Simulation summary

F3Sc (Pm-3m, No. 221) by DFT-PBEsol => shear modulus (Hill average) 42.69 GPa, Young's modulus (Hill average) 111.8 GPa, Poisson's ratio (Hill average) 0.309, longitudinal speed of sound in a polycrystal 7.717 km/s, transverse speed of sound in a polycrystal 4.057 km/s, elastic Debye temperature 532.5 K
As4In5P (Imm2, No. 44) by DFT-PBEsol => shear modulus (Hill average) 27.92 GPa, Young's modulus (Hill average) 72.33 GPa, Poisson's ratio (Hill average) 0.295, Vickers hardness (empirical estimate) 4.216 GPa, longitudinal speed of sound in a polycrystal 4.192 km/s, transverse speed of sound in a polycrystal 2.260 km/s
MgHgSe2 (Cm) by MACE-MPA-0 (machine-learned potential) => shear modulus (Hill average) 15.01 GPa, Young's modulus (Hill average) 40.12 GPa, Poisson's ratio (Hill average) 0.337, longitudinal speed of sound in a polycrystal 3.338 km/s, transverse speed of sound in a polycrystal 1.656 km/s, elastic Debye temperature 180.0 K
MgPd2Sc3 (P4/mmm, No. 123) by MACE-MPA-0 (machine-learned potential) => shear modulus (Hill average) 26.14 GPa, Young's modulus (Hill average) 69.17 GPa, elastic constant C11 105.2 GPa, elastic constant C12 67.17 GPa, elastic constant C13 53.01 GPa, elastic constant C33 64.05 GPa
Ag2BaCaZn2 (P-3m1, No. 164) by SevenNet-l3i5 (machine-learned potential) => shear modulus (Hill average) 12.93 GPa, Young's modulus (Hill average) 35.08 GPa, elastic constant C11 78.33 GPa, elastic constant C12 39.71 GPa, elastic constant C13 25.43 GPa, elastic constant C33 47.90 GPa
CdZn2HgSe4 (I-4) by PET-OMat-S (machine-learned potential) => shear modulus (Hill average) 20.29 GPa, Young's modulus (Hill average) 53.47 GPa, highest zone-centre vibration of the computed cell 201.3 cm⁻¹, energy of mixing from CdHg3Se4 and CdZn3Se4 in the I-42m structure 1.385 meV/atom, Poisson's ratio (Hill average) 0.318, longitudinal speed of sound in a polycrystal 3.590 km/s
Ni4Pd4Rh (I4/mmm, No. 139) by MACE-MPA-0 (machine-learned potential) => shear modulus (Hill average) 72.89 GPa, Young's modulus (Hill average) 193.1 GPa, elastic constant C11 291.8 GPa, elastic constant C12 104.2 GPa, elastic constant C13 155.5 GPa, elastic constant C33 234.5 GPa
AlAuTe2 (I-42d, No. 122) by DFT-r2SCAN => shear modulus (Hill average) 20.88 GPa, Young's modulus (Hill average) 55.71 GPa, elastic constant C11 74.13 GPa, elastic constant C12 46.48 GPa, elastic constant C13 47.51 GPa, elastic constant C33 72.13 GPa
Ca3Bi3As2PS3 (Cm) by DFT-HSE06 => shear modulus (Hill average) 34.31 GPa, Young's modulus (Hill average) 84.87 GPa, Poisson's ratio (Hill average) 0.237, longitudinal speed of sound in a polycrystal 4.225 km/s, transverse speed of sound in a polycrystal 2.482 km/s, elastic Debye temperature 278.5 K
γ′-GaSe (R-3m) by rVV10 (remark: doubtful: it relaxed to a cell whose proportions differ from the given one's by over 8%) => shear modulus (Hill average) 17.01 GPa, Young's modulus (Hill average) 43.22 GPa, Poisson's ratio (Hill average) 0.270
Mg3LuSc2N3O3 (C2/m) by DFT-HSE06 => shear modulus (Hill average) 140.7 GPa, Young's modulus (Hill average) 335.5 GPa, energy of mixing from MgScNO and MgLuNO in the P4/mmm structure 9.988 meV/atom, Poisson's ratio (Hill average) 0.193, longitudinal speed of sound in a polycrystal 8.282 km/s, transverse speed of sound in a polycrystal 5.111 km/s
CdBe3Te4 (I-42m) by DFT-PBEsol => shear modulus (Hill average) 30.23 GPa, Young's modulus (Hill average) 76.60 GPa, elastic constant C11 84.51 GPa, elastic constant C12 40.97 GPa, elastic constant C13 40.42 GPa, elastic constant C33 80.52 GPa
Hf2PtNiSi2 (R3m) by MACE-MPA-0 (machine-learned potential) => shear modulus (Hill average) 65.29 GPa, Young's modulus (Hill average) 173.5 GPa, elastic constant C11 253.9 GPa, elastic constant C12 124.6 GPa, elastic constant C13 123.2 GPa, elastic constant C33 272.1 GPa
In2SSi (P-4m2, No. 115) by PBE0+SOC => shear modulus (Hill average) 27.72 GPa, Young's modulus (Hill average) 71.32 GPa, elastic constant C11 104.6 GPa, elastic constant C12 28.23 GPa, elastic constant C13 43.42 GPa, elastic constant C33 66.87 GPa
InO8Sc4Tl3 (Pm, No. 6) by SevenNet-l3i5+D3(BJ) (machine-learned potential) => shear modulus (Hill average) 16.69 GPa, Young's modulus (Hill average) 44.74 GPa, highest zone-centre vibration of the computed cell 691.1 cm⁻¹, energy of mixing from TlScO2 and InScO2 in the Ima2 structure -2.813 meV/atom, Poisson's ratio (Hill average) 0.340, longitudinal speed of sound in a polycrystal 3.390 km/s
In2N5Sc2Y (I4/mmm, No. 139) by PET-OMAD-S (machine-learned potential) => shear modulus (Hill average) 113.6 GPa, Young's modulus (Hill average) 280.4 GPa, elastic constant C11 351.3 GPa, elastic constant C12 72.71 GPa, elastic constant C13 104.6 GPa, elastic constant C33 314.3 GPa
O4ScTa (Pmn21, No. 31) by DFT-PBEsol => shear modulus (Hill average) 24.81 GPa, Young's modulus (Hill average) 69.31 GPa, Poisson's ratio (Hill average) 0.397, longitudinal speed of sound in a polycrystal 5.912 km/s, transverse speed of sound in a polycrystal 2.445 km/s
SrNi2Sb2 (P4/nmm) by PET-OMat-S (machine-learned potential) => shear modulus (Hill average) 11.84 GPa, Young's modulus (Hill average) 33.77 GPa, elastic constant C11 117.2 GPa, elastic constant C12 44.97 GPa, elastic constant C13 62.15 GPa, elastic constant C33 113.5 GPa
Co4Cu (P-6m2) by EAM (force field) => shear modulus (Hill average) 64.58 GPa, Young's modulus (Hill average) 171.8 GPa, elastic constant C11 254.1 GPa, elastic constant C12 143.5 GPa, elastic constant C13 101.5 GPa, elastic constant C33 318.2 GPa
CaHgO2 (C2/m, No. 12) by DFT (LDA) => shear modulus (Hill average) 17.36 GPa, Young's modulus (Hill average) 48.68 GPa, Poisson's ratio (Hill average) 0.402, longitudinal speed of sound in a polycrystal 3.931 km/s, transverse speed of sound in a polycrystal 1.591 km/s, elastic Debye temperature 210.7 K
NaCl-type PuSe by DFT-r2SCAN (remark: doubtful) => shear modulus (Hill average) 38.49 GPa, Young's modulus (Hill average) 95.16 GPa, elastic constant C11 167.7 GPa, elastic constant C12 6.32 GPa, elastic constant C44 22.27 GPa, Poisson's ratio (Hill average) 0.236
Ag3AsSe4 (Pmn21, No. 31) by DFT-PBEsol => shear modulus (Hill average) 9.99 GPa, Young's modulus (Hill average) 27.74 GPa, Poisson's ratio (Hill average) 0.389, longitudinal speed of sound in a polycrystal 2.994 km/s, transverse speed of sound in a polycrystal 1.275 km/s, elastic Debye temperature 148.5 K
Ga2IrVZr4 (I4/mmm, No. 139) by SevenNet-0 (machine-learned potential) => shear modulus (Hill average) 27.79 GPa, Young's modulus (Hill average) 77.71 GPa, elastic constant C11 174.4 GPa, elastic constant C12 95.23 GPa, elastic constant C13 115.0 GPa, elastic constant C33 146.5 GPa
V5Au (Cmmm) by MACE-MPA-0 (machine-learned potential) => shear modulus (Hill average) 61.80 GPa, Young's modulus (Hill average) 164.9 GPa, Poisson's ratio (Hill average) 0.334, longitudinal speed of sound in a polycrystal 5.284 km/s, transverse speed of sound in a polycrystal 2.638 km/s, elastic Debye temperature 364.9 K